{"compound": "Sn0.143Zn0.857Se", "space_group": "F-43m", "system": "random solid solution", "method": "r²SCAN", "remark": "The cell didn't keep the structure that is given, since its atoms moved up to 1.5 Å from their sites, so its values are those of a distorted form", "volume [Å³ per atom]": 24.0}
{"compound": "monoclinic PrHo3S6", "space_group": "P2_1/m", "system": "Ho_{Pr}", "method": "r²SCAN with HSE06 band edges", "remark": "4f levels left out", "transition level above valence band (+2/0) [eV]": 0.06, "transition level below conduction band (+2/0) [eV]": 1.73}
{"compound": "tetragonal MgHgTe2", "space_group": "I-42d", "system": "Hg_{Mg}", "method": "DD-RSH-CAM", "transition level above valence band (+2/0) [eV]": 0.11, "transition level below conduction band (+2/0) [eV]": 1.91}
{"compound": "YScO3", "space_group": "Ibca", "system": "interstitial Y", "method": "r²SCAN with HSE06 band edges", "transition level above valence band (0/-1) [eV]": 5.06, "transition level below conduction band (0/-1) [eV]": 0.56, "transition level above valence band (-1/-2) [eV]": 5.19, "transition level below conduction band (-1/-2) [eV]": 0.43, "transition level above valence band (-2/-3) [eV]": 5.38, "transition level below conduction band (-2/-3) [eV]": 0.24}